Calculated properties

At the r2SCAN level, TlInSe2 (space group Fd-3m) shows a bulk modulus B_0 of 49 GPa. At the PBEsol level, CsPdTe (space group No. 62) shows a bulk modulus B_0 of 20 GPa. According to PBEsol, ScC (space group No. 167) has a bulk modulus B_0 of 148 GPa. At the r2SCAN level, Ti3B4N (space group No. 166) shows a bulk modulus B_0 of 266 GPa. According to r2SCAN, Mo2RuAl4B2 (space group No. 47) has a bulk modulus B_0 of 201 GPa. At the r2SCAN level, ReAl2Sn (space group P21/c) shows a bulk modulus B_0 of 121 GPa. At the r²SCAN+rVV10 level, ScZr7N8 (space group No. 187) shows a bulk modulus B_0 of 256 GPa. According to r2SCAN, MgAl3 (space group R-3m) has a bulk modulus B_0 of 72 GPa. According to r2SCAN, Na3Li3As2 (space group No. 64) has a bulk modulus B_0 of 30 GPa. At the r²SCAN+rVV10 level, PtSnSb2 (space group No. 2) shows a bulk modulus B_0 of 95 GPa. At the r2SCAN level, Na3SnBi2 (space group No. 63) shows a bulk modulus B_0 of 32 GPa. At the r2SCAN level, TiV4C5 (space group No. 166) shows a bulk modulus B_0 of 310 GPa. At the r²SCAN+rVV10 level, Al2TeSe4 (space group No. 87) shows a bulk modulus B_0 of 27 GPa. According to r²SCAN+U, Y4Ni3ZrO14 (space group No. 166) has a bulk modulus B_0 of 201 GPa. According to r2SCAN, TlSc4Te7 (space group No. 164) has a bulk modulus B_0 of 23 GPa. At the PBEsol level, Sc3ZrNb2N6 (space group No. 63) shows a bulk modulus B_0 of 267 GPa.